According to r²SCAN+rVV10, a surface W atom (bonded to 10 W, and to C of the adsorbate; level with the adsorbate-free surface's top heavy atom) beside intact adsorbed C2H4 on uncovered (110) face of tungsten (adsorbed at a surface density of 0.88 × 10¹⁴ per cm²) has a shortest bond length W-W of 2.70 Å, a longest bond length W-W of 3.18 Å and a bond length W-C (to the adsorbate) of 2.43 Å.
At the rev-vdW-DF2 level, the sublimation 1/2 Fe2(StBu)2(NO)4(s) → FeC4H9N2O2S(g) (molecular crystal, space group C2/m, 1 formula unit per primitive cell) (remark: this method missed its lab check on differences between like compounds) shows a change in zero-point energy on sublimation of -6.3 kJ/mol.
At the RPBE ΔSCF on r²SCAN+rVV10 geometries level, a Si atom (in CH3ClSi; bonded to C and Cl, and to O and Ru of the surface) of reacted SiMeCl3 (split into CH3ClSi (on O and Ru) and 2 × Cl (on Ru)) on O(2×2)/Ru(0001) surface with hcp-site O at 1/4 ML coverage (adsorbed at a surface density of 0.99 × 10¹⁴ per cm²) (remark: its lab check passed, but had no case like this; other products may be lower) shows a core-level Si 2p3/2 binding energy (from the Fermi level, calibrated to one measured line) of 100.30 eV.
According to r²SCAN+rVV10, a free-standing (110) film of 4 cation layers cut from α-PbO2-type (Pbcn) TiO2 (indexed on a 4.5 × 5.5 × 4.9 Å cell, with 2 H2O taken up on each face per 35 Å² cell) (remark: not checked against measurements) has a surface stress along the cell's 4.88 Å edge (positive if tensile) of -0.24 N/m, a surface stress perpendicular to the cell's 4.88 Å edge (positive if tensile) of -0.02 N/m and a magnitude of the shear surface stress along the cell's 4.88 Å edge of 0.00 N/m.
According to RPBE, ordered Cu-for-Ti substitution (1 per 8 Ti sites) in TiN in No. 225 (neutral Ti7CuN8 supercell, space group R3m) has a mean lattice constant a (of the host's cell) of 4.287 Å, a mean cell angle α (of the host's cell) of 90.07 degrees, a mean cell angle β (of the host's cell) of 90.07 degrees and a mean cell angle γ (of the host's cell) of 89.93 degrees.
At the rev-vdW-DF2 level, the band of the O-H stretch of weakly hydrogen-bonded OH bonded to two Al (the 3rd highest in wavenumber of 3 such; one mode per cell) at the reacting site after the step Ru(dmbd)(CO)3 → Ru(dmbd)(CO)2* + CO (dmbd = 2,3-dimethylbutadiene) on hydroxylated α-Al2O3(0001) (15.3 bridging OH/nm²) (computational cell 1.4 nm² in area) (remark: not checked against measurements; the product may have lower forms) shows an infrared intensity (per cell, field normal to the surface) of 160 km/mol.
At the G0W0@ωB97X-D3(BJ)//ωB97X-D3(BJ) level, gaseous Ti(CF3)4 (name: tetrakis(trifluoromethyl)titanium) (remark: not checked against measurements) shows a binding energy of occupied level 1 (counted from the highest, with levels of like energy grouped) of 12.1 eV, a binding energy of occupied level 2 (counted from the highest, with levels of like energy grouped) of 12.1 eV, a binding energy of occupied level 3 (counted from the highest, with levels of like energy grouped) of 15.8 eV, a binding energy of occupied level 4 (counted from the highest, with levels of like energy grouped) of 16.4 eV, a binding energy of occupied level 5 (counted from the highest, with levels of like energy grouped) of 17.3 eV and a binding energy of occupied level 6 (counted from the highest, with levels of like energy grouped) of 19.5 eV.
According to r²SCAN+rVV10, the band of the Si-Cl stretch of Cl bonded to Si (one mode per cell) at the reacting site before the step Cl* + H* → HCl(g) (with both atoms from the first of two neighbouring top atoms that aren't dimerised (SiH-Cl and GeH-H); each site atom also has an outer H) on Si(001)-2×1 with all other surface sites capped by H (computational cell 2.4 nm² in area) (remark: not checked against measurements) has an infrared intensity (per cell, field normal to the surface) of 24 km/mol.
According to PW6B95-D3(BJ)//ωB97X-D3(BJ) (ωB97X-V for some structures), the gas-phase reaction MoO2(acac)2 + cyclo[NHSiH2NHSiH2] → MoO2(NHSiH2NHSiH2OC(CH3)(CHC(O)(CH3)))(acac) (second reactant: a molecular model of a silazane ring of two Si; surface modeled: silicon nitride; acac: acetylacetonate) (remark: not checked against measurements; another of the model's groups binds in the highest saddle, which may lie too low; a structure keeps a stray imaginary mode; part of the path wasn't followed, so the barrier may be higher) has an activation enthalpy at 298 K (from separated reactants, singlet path) of 20.0 kJ/mol.
According to HSE, O on N's site next to a vacancy of N in wurtzite GaN in P63mc (charge +1, spin 1/2, about Cs symmetry, nucleus: N with 4 Ga at 1.94 to 1.95 Å, 3.73 Å from the atom with the most spin, mean of 2 alike) has a net p spin on the atom (in its PAW sphere) of 0.018 electrons.
At the HSE06 on r²SCAN geometries level, a Zn atom (bonded to 4 O; 2.28 Å from the defect) at interstitial H (charge +1; as a hydroxyl; nearest metals Zn at 2.3 Å, Ga at 2.4 Å, Zn at 2.8 Å, Ga at 3.0 Å and Ga at 3.1 Å) in amorphous Ga-Zn oxide (Ga:Zn = 2:1) (remark: such values missed their lab check; a learned potential made the glass; the sign means little, as η is near 1) shows a quadrupole coupling C_Q of ⁶⁷Zn of -29.2 MHz.
According to r²SCAN ΔSCF on r²SCAN+rVV10 geometries, a C atom (in C11H20O2; bonded to O and 2 C, and to C of the surface) of reacted 2,2,6,6-tetramethyl-3,5-heptanedione (enol) (turned into C12H23O2 (with CH3 from the slab, on Si)) on OSiMe3- and OH-terminated amorphous SiO2 (2.1 and 2.1 per nm², respectively) (adsorbed at a surface density of 0.69 × 10¹⁴ per cm²) (remark: not checked against measurements; one small patch, and a learned potential made the glass; the surface is metastable, as it has a lower form; other products may be lower) has a core-level C 1s binding-energy shift (relative to C bonded to O and 2 C in gaseous Hthd, 1.25, 1.43 and 1.53 Å from its heavy neighbours) of -1.21 eV, an initial-state part of the C 1s shift (relative to C bonded to O and 2 C in gaseous Hthd, 1.25, 1.43 and 1.53 Å from its heavy neighbours) of -0.51 eV and a final-state (screening) part of the C 1s shift (relative to C bonded to O and 2 C in gaseous Hthd, 1.25, 1.43 and 1.53 Å from its heavy neighbours) of -0.70 eV.
At the rev-vdW-DF2 level, CH2OH adsorbed on Rh(111) precovered with 2.5 Me-amd per nm² (1.57 nm² cell, Me-amd: N,N'-dimethylacetamidinate) shows a net Bader charge on the adsorbate of -0.13 e, a work function change on adsorption of -0.05 eV and a highest harmonic wavenumber of the adsorbate of 3299 cm-1.
According to HSE, Zr_Al point defect close to the interface of amorphous ZrO2 on amorphous Al2O3 (within a-Al2O3, 1.0 Å beyond interface 1, first shell of 5 O) (remark: one site in one model; this method missed its lab check) has an isotropic Zr-91 hyperfine coupling of the atom with the most spin (charge state 0) of 49.1 MHz.
At the r²SCAN+rVV10 level, a shorted capacitor of polar (Pca21) Hf0.5Zr0.5O2 (111) between Ru(0001) electrodes (6 cation planes thick, ordered alloy, hcp Ru strained to fit the film, abrupt single-domain model, polarization counted from cubic fluorite, with Hf in place of all the outermost cations at its top interface, polarized away from the top interface) (remark: not checked against measurements) shows an out-of-plane zero-field polarization of the structure in the film's middle (counted from cubic fluorite) of 35.4 μC/cm², an electric displacement field in the film's middle of 36.3 μC/cm², an out-of-plane strain in the film's middle (relative to the bulk at the same in-plane lattice) of 0.0 % and a mean out-of-plane polar cation-anion offset in the bulk of 0.17 Å.
According to HSE, molecular O2 trapped interstitially in an amorphous In/Ga/Zn oxide, In:Ga:Zn = 2:1:2 (average over sites adjacent to voids) (remark: a learned potential made the glass; not checked against measurements; it may sooner change its charge at most sites; a lower hop is often missed; one hop doesn't show how mobile it is; the sites that gave a value needn't be typical) has a lowest single-hop barrier (charge 0, O2 moves to another place) of 1.31 eV.